Calculated properties

We ran hybrid DFT (HSE06) on KZnH3 (R3m) and found that its theoretical band gap is 3.21 eV.
When Ra2AcTaO6 (C2/m) is calculated with GW (G₀W₀@r²SCAN), the theoretical band gap is 5.42 eV.
When LuTcB4 (Pmma) is calculated with DFT (r2SCAN), the theoretical band gap is 0.00 eV.
When Sr2LaP2H (P-3m1) is calculated with hybrid DFT (HSE06), the theoretical band gap is 1.31 eV.
When Cs2PaTaO6 (Fm-3m) is calculated with hybrid DFT (HSE06), the theoretical band gap is 4.44 eV.
When CrN (P63/mmc) is calculated with hybrid DFT (HSE06), the theoretical band gap is 2.46 eV.
We ran hybrid DFT (HSE06) on celestite (SrSO4) and found that its theoretical band gap is 8.21 eV.
When Li2ZnGeS4 (Pmn21) is calculated with G0W0 with spin-orbit coupling, the theoretical band gap is 4.08 eV. Measurements on Li2ZnGeS4 (α, orthorhombic) find a band gap of 4.07 eV.
When GaOF (Pmn21) is calculated with rev-vdW-DF2, the theoretical band gap is 1.95 eV.
When ordered In0.25Al0.75P (R3m) (start: r²SCAN) is calculated with GW (G₀W₀@r²SCAN), the theoretical band gap is 2.07 eV.
When SrPbMgS4 (I-4) is calculated with DFT (r2SCAN), the theoretical band gap is 1.75 eV.
When ZnHfS3 (Cmc21) is calculated with r²SCAN+rVV10, the theoretical band gap is 1.54 eV.